Computed values

crystal	symmetry	case	method	remark	result
Zn5Ag	P4/mmm	-	optB88-vdW	-	average DOS within approximately ±0.2 eV of the Fermi level 0.281 states/eV per atom
AgMgSr	I4/mmm	-	HSEsol	-	average DOS within approximately ±0.2 eV of the Fermi level 0.604 states/eV per atom
Pt₃W	Pm3̄m	-	revTPSS	-	average DOS within approximately ±0.2 eV of the Fermi level 1.640 states/eV per atom; average Fermi velocity 2.801 10⁵ m/s
AlWMo₂	P4/mmm	constrained to the Ti₂WAl lattice	GGA-PBEsol	-	average DOS within approximately ±0.2 eV of the Fermi level 1.252 states/eV per atom; average Fermi velocity 2.628 10⁵ m/s
CuRhNb	I4mm	-	revTPSS	-	average DOS within approximately ±0.2 eV of the Fermi level 0.950 states/eV per atom; average Fermi velocity 2.145 10⁵ m/s
L10 CuAu	-	+1% axial strain in the [110] direction	rVV10+SOC	-	average DOS within approximately ±0.2 eV of the Fermi level 0.327 states/eV per atom; average Fermi velocity 9.013 10⁵ m/s; ΔE vs. the undeformed cell 0.303 meV atom⁻¹; axial stress under uniaxial loading (tensile positive) 0.572 GPa
MnFeZn4	P4/mmm	-	vdW-DF	-	average DOS within approximately ±0.2 eV of the Fermi level 0.546 states/eV per atom; spin polarization P close to the Fermi level -29.02 %; maximum local spin moment 3.084 μ_B
Ti2Mo2N3	C2/m	-	GGA-PBEsol	-	average DOS within approximately ±0.2 eV of the Fermi level 0.490 states/eV per atom; arithmetic mean of the Voigt and Reuss shear moduli 130.8 GPa; Young's modulus (Voigt–Reuss–Hill average) 330.3 GPa; Hill-averaged Poisson ratio 0.262; polycrystalline longitudinal sound velocity 7.413 km/s; polycrystalline transverse sound velocity 4.208 km/s
Cu2ZrP2	P-3m1	-	HSE12	-	average DOS within approximately ±0.2 eV of the Fermi level 0.077 states/eV per atom
Ni₂NbCd	P4/mmm	-	GGA-PBEsol	-	average DOS within approximately ±0.2 eV of the Fermi level 0.696 states/eV per atom; arithmetic mean of the Voigt and Reuss shear moduli 56.21 GPa; Young's modulus (Voigt–Reuss–Hill average) 151.2 GPa; elastic stiffness coefficient c11 217.7 GPa; elastic stiffness coefficient c12 121.9 GPa; elastic stiffness coefficient c13 145.0 GPa
delafossite CoPtO₂	-	-	HISS	-	average DOS within approximately ±0.2 eV of the Fermi level 0.051 states/eV per atom
Pt₃Ba	R3̄m	-	r²SCAN	-	average DOS within approximately ±0.2 eV of the Fermi level 0.503 states/eV per atom; direction-averaged Drude plasma frequency 5.553 eV; in-plane Drude plasma frequency 6.712 eV; intraband plasma frequency ω_p (E ∥ c) 1.555 eV; product of resistivity and electron mean free path, averaged over directions 12.77 10⁻¹⁶ Ω m²; ρ_0λ within the basal plane 8.755 10⁻¹⁶ Ω m²
ZrTiAs2	P63mc	-	PBEsol+SOC	-	average DOS within approximately ±0.2 eV of the Fermi level 0.399 states/eV per atom
Hf2ZrAl	P4/mmm	-	rev-vdW-DF2	-	average DOS within approximately ±0.2 eV of the Fermi level 0.748 states/eV per atom; average Fermi velocity 2.929 10⁵ m/s
Ni₄W	R3̄m	-	r²SCAN+SOC	doubtful	average DOS within approximately ±0.2 eV of the Fermi level 1.228 states/eV per atom
Ni₅Mn	Cmmm	-	HSE06	-	average DOS within approximately ±0.2 eV of the Fermi level 0.285 states/eV per atom; spin polarization P close to the Fermi level -25.65 %; maximum local spin moment 3.996 μ_B
Zr2Ni2Ga	Cmmm	on the lattice of Ti2Ni2Ga	r²SCAN	-	average DOS within approximately ±0.2 eV of the Fermi level 0.635 states/eV per atom; direction-averaged Drude plasma frequency 4.778 eV; product of resistivity and electron mean free path, averaged over directions 9.635 10⁻¹⁶ Ω m²
Zr4AgSnC2	P-6m2	-	HSE06	-	average DOS within approximately ±0.2 eV of the Fermi level 0.490 states/eV per atom
ZnAg₂Au	P4/mmm	constrained to the AuCu₂Zn lattice	r²SCAN+SOC	-	average DOS within approximately ±0.2 eV of the Fermi level 0.250 states/eV per atom; average Fermi velocity 10.68 10⁵ m/s
InMg₂	P6̄2m	constrained to the Mg₂Ge lattice	optB88-vdW	-	average DOS within approximately ±0.2 eV of the Fermi level 0.481 states/eV per atom
Ni₂TaHf₃	Fmm2	-	r²SCAN	-	average DOS within approximately ±0.2 eV of the Fermi level 0.812 states/eV per atom; direction-averaged Drude plasma frequency 2.729 eV; product of resistivity and electron mean free path, averaged over directions 18.59 10⁻¹⁶ Ω m²
Pt₈Co	I4/mmm	-	vdW-DF2	-	average DOS within approximately ±0.2 eV of the Fermi level 1.460 states/eV per atom; spin polarization P close to the Fermi level -23.74 %; maximum local spin moment 2.095 μ_B
BaNi3	R-3m	+2% uniaxial strain along [0001]	HSE06	-	average DOS within approximately ±0.2 eV of the Fermi level 0.563 states/eV per atom; average Fermi velocity 4.663 10⁵ m/s; ΔE vs. the undeformed cell 2.829 meV atom⁻¹; axial stress under uniaxial loading (tensile positive) 2.440 GPa
PtIrGe	F4̄3m	-	GGA-PBEsol	-	average DOS within approximately ±0.2 eV of the Fermi level 0.317 states/eV per atom; average Fermi velocity 9.728 10⁵ m/s; arithmetic mean of the Voigt and Reuss shear moduli 77.46 GPa; Young's modulus (Voigt–Reuss–Hill average) 209.1 GPa; elastic stiffness coefficient c11 379.9 GPa; elastic stiffness coefficient c12 158.7 GPa
MoVSb₄	Cm	-	GGA-PBEsol	-	average DOS within approximately ±0.2 eV of the Fermi level 0.572 states/eV per atom; arithmetic mean of the Voigt and Reuss shear moduli 68.78 GPa; Young's modulus (Voigt–Reuss–Hill average) 171.0 GPa; Hill-averaged Poisson ratio 0.243; polycrystalline longitudinal sound velocity 4.875 km/s; polycrystalline transverse sound velocity 2.840 km/s
Al₂Ga₃N₄P	R3m	+1% (101̄0) biaxial strain	LDA	-	average DOS within approximately ±0.2 eV of the Fermi level 0.063 states/eV per atom
Au₅ZrSb	P4/mmm	-	r²SCAN+SOC	-	average DOS within approximately ±0.2 eV of the Fermi level 0.505 states/eV per atom
Ni₂RhTi	I4/mmm	-	LDA	-	average DOS within approximately ±0.2 eV of the Fermi level 1.358 states/eV per atom; average Fermi velocity 1.799 10⁵ m/s; spin polarization P close to the Fermi level -5.78 %; maximum local spin moment 0.067 μ_B
Sn₂NiBaGe	I4mm	-	HSE06	-	average DOS within approximately ±0.2 eV of the Fermi level 0.296 states/eV per atom
HfVS₄	P6̄m2	constrained to the WHfS₄ lattice	AM05+SOC	-	average DOS within approximately ±0.2 eV of the Fermi level 0.353 states/eV per atom; maximum local spin moment 0.779 μ_B; magnitude of the largest atomic orbital magnetic moment 0.005 μ_B
CaRhNiSi2	I-4m2	+2.4% uniaxial strain along [110], other dimensions held	HSEsol	-	average DOS within approximately ±0.2 eV of the Fermi level 0.442 states/eV per atom; ΔE vs. the undeformed cell 5.069 meV atom⁻¹; axial stress under uniaxial loading (tensile positive) 3.822 GPa
Au2ZnSnSTe3	Cm	-	r²SCAN+SOC	-	average DOS within approximately ±0.2 eV of the Fermi level 0.078 states/eV per atom